{"formula": "ordered AlP0.5As0.5", "sg": "P3m1", "case": "-1.2% isotropic strain within the (0001) plane", "xc": "GFN1-xTB (tight binding)", "lowest optical-branch frequency at the BZ center (negative for an imaginary mode) [cm⁻¹]": 64.94}
{"formula": "Al3Ru4Ta", "sg": "P4/mmm", "xc": "PET-OMat-S (machine-learned potential)", "lowest optical-branch frequency at the BZ center (negative for an imaginary mode) [cm⁻¹]": 124.0}
{"formula": "Pd4Ru2Sc3Zr3", "sg": "I4/mmm", "case": "(110)-plane biaxial strain: +1.6%, cell clamped out of plane", "xc": "PBEsol", "lowest optical-branch frequency at the BZ center (negative for an imaginary mode) [cm⁻¹]": 66.95}
{"formula": "BaSrHgAs2", "sg": "Cmc21", "xc": "PET-OMat-S (machine-learned potential)", "lowest optical-branch frequency at the BZ center (negative for an imaginary mode) [cm⁻¹]": 44.35}
{"formula": "MnTiF6", "sg": "Fm-3m", "case": "+2% uniaxial strain along [111], other dimensions held", "xc": "PBEsol", "lowest optical-branch frequency at the BZ center (negative for an imaginary mode) [cm⁻¹]": 34.74}
{"formula": "strontium hafnate (SrHfO3)", "sg": "Cmcm", "case": "(001)-plane biaxial strain: +3%, cell clamped out of plane", "xc": "r2SCAN", "lowest optical-branch frequency at the BZ center (negative for an imaginary mode) [cm⁻¹]": 29.21, "orientationally averaged electronic relative permittivity εr,∞": 4.000, "static refractive index n(0) averaged over directions": 2.000}
{"formula": "hexagonal Pd2Ge", "case": "+3% isotropic strain within the (0001) plane", "xc": "r2SCAN", "lowest optical-branch frequency at the BZ center (negative for an imaginary mode) [cm⁻¹]": 56.32}
{"formula": "MnRb2Cl4Br2", "sg": "I4/mmm", "xc": "PBEsol", "lowest optical-branch frequency at the BZ center (negative for an imaginary mode) [cm⁻¹]": 32.37}
{"formula": "ScI3", "sg": "R-3", "case": "+3% biaxial strain in the (0001) plane", "xc": "r2SCAN+D3(BJ)", "lowest optical-branch frequency at the BZ center (negative for an imaginary mode) [cm⁻¹]": 41.96}
{"formula": "In3Rh2", "sg": "P-3m1", "case": "under 16 GPa", "xc": "HSE06", "lowest optical-branch frequency at the BZ center (negative for an imaginary mode) [cm⁻¹]": 123.6}
{"formula": "BNbO4", "sg": "I-4", "case": "at the lattice parameters of BVO4", "xc": "PBEsol", "lowest optical-branch frequency at the BZ center (negative for an imaginary mode) [cm⁻¹]": 84.64}
{"formula": "SnPb4S3Se2", "sg": "Imm2", "case": "-1% isotropic strain within the (100) plane", "xc": "r2SCAN", "lowest optical-branch frequency at the BZ center (negative for an imaginary mode) [cm⁻¹]": -115.4}
{"formula": "VTe2", "sg": "P-3m1", "case": "+2.4% shear strain between [1-100] and [0001]", "xc": "HSE06+D3(BJ)", "lowest optical-branch frequency at the BZ center (negative for an imaginary mode) [cm⁻¹]": 104.7}
{"formula": "Zn4CdS3Te2", "sg": "R3m", "case": "-0.75% isotropic strain within the (11-20) plane", "xc": "PET-OMAD-S (machine-learned potential)", "lowest optical-branch frequency at the BZ center (negative for an imaginary mode) [cm⁻¹]": 23.33}
{"formula": "La2NaC3O9F", "sg": "P-6m2", "xc": "PBEsol", "lowest optical-branch frequency at the BZ center (negative for an imaginary mode) [cm⁻¹]": 68.09, "orientationally averaged electronic relative permittivity εr,∞": 3.204, "static refractive index n(0) averaged over directions": 1.790, "birefringence Δn (ne − no)": -0.204}
{"formula": "ZnBaGe", "sg": "P63/mmc", "case": "+2.4% isotropic strain within the (0001) plane", "xc": "HSE06", "lowest optical-branch frequency at the BZ center (negative for an imaginary mode) [cm⁻¹]": 64.28}
{"formula": "IrGe", "sg": "P63/mmc", "xc": "LDA", "lowest optical-branch frequency at the BZ center (negative for an imaginary mode) [cm⁻¹]": 79.72}
{"formula": "SnSc2MgN4", "sg": "I-42m", "xc": "PBEsol", "lowest optical-branch frequency at the BZ center (negative for an imaginary mode) [cm⁻¹]": 184.8, "orientationally averaged electronic relative permittivity εr,∞": 6.216, "static refractive index n(0) averaged over directions": 2.493, "birefringence Δn (ne − no)": 0.010}
{"formula": "D022 Pd3Nb", "case": "shear strain of +5.4% between the [110] and [001] directions", "xc": "HSE06", "lowest optical-branch frequency at the BZ center (negative for an imaginary mode) [cm⁻¹]": 130.2}
{"formula": "AlGaSe5", "sg": "I-4", "case": "at 1.5 GPa", "xc": "r2SCAN+D3(BJ)-ATM", "lowest optical-branch frequency at the BZ center (negative for an imaginary mode) [cm⁻¹]": 94.12, "orientationally averaged electronic relative permittivity εr,∞": 9.560, "static refractive index n(0) averaged over directions": 3.092, "birefringence Δn (ne − no)": -0.716}
{"formula": "GaIn3Se3S", "sg": "Cm", "case": "under 2 GPa", "xc": "PET-MAD-S 1.6+D3(BJ) (machine-learned potential)", "lowest optical-branch frequency at the BZ center (negative for an imaginary mode) [cm⁻¹]": 42.23}
{"formula": "Ca2Nb2O7", "sg": "C2/m", "xc": "r2SCAN", "lowest optical-branch frequency at the BZ center (negative for an imaginary mode) [cm⁻¹]": 81.00, "average κL at 300 K [W/m·K]": 4.673, "directionally averaged lattice thermal conductivity at 300 K without isotope scattering [W/m·K]": 4.681}
{"formula": "NaZnP", "sg": "P63/mmc", "xc": "MACE-MPA-0 (machine-learned potential)", "lowest optical-branch frequency at the BZ center (negative for an imaginary mode) [cm⁻¹]": 60.48}
{"formula": "V2CSe2", "sg": "R-3m", "xc": "HSE06+D3(BJ)", "lowest optical-branch frequency at the BZ center (negative for an imaginary mode) [cm⁻¹]": 119.6}